{"compound": "ruthenium monosilicide (RuSi)", "space_group": "Pm-3m, no. 221", "system": "isolated [100] nanowire with a diameter of 0.81 nm, made, 12 atoms per unit cell, composition Ru6Si6", "method": "r2SCAN", "bond deficit of the ideal cut normalised to the bulk bond count (r_cut = 3.03 Å) [%]": 31, "fraction of undercoordinated atoms in the ideal bulk-cut structure [%]": 83}
{"compound": "WSi2", "space_group": "I4/mmm", "system": "free-standing 0.44 nm diameter [001] nanowire, 9 atoms per repeat, as W3Si6", "method": "r2SCAN", "bond deficit of the ideal cut normalised to the bulk bond count (r_cut = 3.13 Å) [%]": 53, "fraction of undercoordinated atoms in the ideal bulk-cut structure [%]": 100}
{"compound": "molybdenum disilicide (MoSi2)", "space_group": "I4/mmm, no. 139", "system": "isolated [001] nanowire with a diameter of 0.44 nm, made, 9 atoms per unit cell, composition Mo3Si6", "method": "r2SCAN", "bond deficit of the ideal cut normalised to the bulk bond count (r_cut = 3.13 Å) [%]": 53, "fraction of undercoordinated atoms in the ideal bulk-cut structure [%]": 100}
{"compound": "iridium (Ir)", "space_group": "Fm-3m, no. 225", "system": "isolated [110] nanowire with a diameter of 0.63 nm, made, 6 atoms in one repeat length", "method": "r2SCAN", "bond deficit of the ideal cut normalised to the bulk bond count (r_cut = 3.27 Å) [%]": 39, "fraction of undercoordinated atoms in the ideal bulk-cut structure [%]": 100}
{"compound": "tantalum (Ta)", "space_group": "Im-3m, no. 229", "system": "isolated [110] nanowire with a diameter of 0.44 nm, made, 4 atoms in one repeat length", "method": "r2SCAN", "bond deficit of the ideal cut normalised to the bulk bond count (r_cut = 3.44 Å) [%]": 64, "fraction of undercoordinated atoms in the ideal bulk-cut structure [%]": 100}
{"compound": "osmium (Os)", "space_group": "P63/mmc, no. 194", "system": "isolated [10-10] nanowire with a diameter of 0.95 nm, made, 24 atoms in one repeat length", "method": "r2SCAN", "bond deficit of the ideal cut normalised to the bulk bond count (r_cut = 3.21 Å) [%]": 27, "fraction of undercoordinated atoms in the ideal bulk-cut structure [%]": 75}
{"compound": "Pd2Si", "space_group": "P-62m", "system": "free-standing 0.58 nm diameter [2-1-10] nanowire, 12 atoms per repeat, as Pd8Si4", "method": "r2SCAN", "bond deficit of the ideal cut normalised to the bulk bond count (r_cut = 3.06 Å) [%]": 42, "fraction of undercoordinated atoms in the ideal bulk-cut structure [%]": 100}
{"compound": "MoP", "space_group": "P-6m2", "system": "free-standing 0.58 nm diameter [2-1-10] nanowire, 6 atoms per repeat, as Mo3P3", "method": "r2SCAN", "bond deficit of the ideal cut normalised to the bulk bond count (r_cut = 2.94 Å) [%]": 39, "fraction of undercoordinated atoms in the ideal bulk-cut structure [%]": 100}
{"compound": "IrAl intermetallic", "space_group": "Pm-3m, no. 221", "system": "isolated [111] nanowire with a diameter of 0.57 nm, made, 10 atoms per unit cell, composition Al5Ir5", "method": "r2SCAN", "bond deficit of the ideal cut normalised to the bulk bond count (r_cut = 3.11 Å) [%]": 46, "fraction of undercoordinated atoms in the ideal bulk-cut structure [%]": 100}
{"compound": "tungsten (W)", "space_group": "Im-3m, no. 229", "system": "isolated [111] nanowire with a diameter of 1.19 nm, made, 19 atoms in one repeat length", "method": "r2SCAN", "bond deficit of the ideal cut normalised to the bulk bond count (r_cut = 3.3 Å) [%]": 23, "fraction of undercoordinated atoms in the ideal bulk-cut structure [%]": 63}
{"compound": "tantalum arsenide (TaAs)", "space_group": "I41md, no. 109", "system": "isolated [100] nanowire with a diameter of 1.01 nm, made, 16 atoms per unit cell, composition Ta8As8", "method": "r2SCAN", "bond deficit of the ideal cut normalised to the bulk bond count (r_cut = 3.13 Å) [%]": 23, "fraction of undercoordinated atoms in the ideal bulk-cut structure [%]": 62}
{"compound": "Mo2N", "space_group": "I41/amd", "system": "free-standing 0.46 nm diameter [100] nanowire, 6 atoms per repeat, as Mo4N2", "method": "r2SCAN", "bond deficit of the ideal cut normalised to the bulk bond count (r_cut = 2.51 Å) [%]": 33, "fraction of undercoordinated atoms in the ideal bulk-cut structure [%]": 67}